Computed values

Ag3SbSe3 (R3c), on the lattice of Ag3AsSe3 by GGA-PBE -> mean nearest-neighbour (NN) spacing 2.568 Å, mean distance between the antimony site and the 3 closest atoms 2.652 Å
VO2(B) (C2/m), +1.8% shear strain between [010] and [001] by GGA-PBEsol -> mean nearest-neighbour (NN) spacing 1.803 Å, shortest O–neighbor distance in the first coordination shell 1.699 Å, longest O–X distance (X = first-shell neighbor) 2.237 Å
Sn3ZnO4, 2D sheet, +3% biaxial strain in its plane by GGA-PBEsol -> mean nearest-neighbour (NN) spacing 2.106 Å, thickness t measured between outermost atomic centres 2.303 Å, shortest Sn–neighbor distance in the first coordination shell 2.214 Å, longest Sn–X distance (X = first-shell neighbor) 2.306 Å
Cu2InScO4 (P-31m), +3% uniaxial strain along [0001], other dimensions held by GGA-PBE -> mean nearest-neighbour (NN) spacing 1.966 Å, shortest O–neighbor distance in the first coordination shell 1.886 Å, longest O–X distance (X = first-shell neighbor) 1.892 Å
PbGe3 (P3m1), on the lattice of SnGe3 by GGA-PBEsol -> mean nearest-neighbour (NN) spacing 2.507 Å, mean distance between the lead site and the 4 closest atoms 2.635 Å
KLaHfBiO6 (F-43m), on the lattice of KLaHfFeO6 by GGA-PBEsol -> mean nearest-neighbour (NN) spacing 2.082 Å, mean distance between the bismuth site and the 6 closest atoms 1.993 Å
In3AlAs4 (Cm), +1.5% shear strain between [001] and [010] by LDA -> mean nearest-neighbour (NN) spacing 2.516 Å, shortest As–neighbor distance in the first coordination shell 2.437 Å, longest As–X distance (X = first-shell neighbor) 2.628 Å
Hf3SSe5 (R3), +1% biaxial strain in the (0001) plane, other dimensions held by r2SCAN+D3(BJ) -> mean nearest-neighbour (NN) spacing 2.612 Å, shortest S–neighbor distance in the first coordination shell 2.541 Å, longest S–X distance (X = first-shell neighbor) 2.541 Å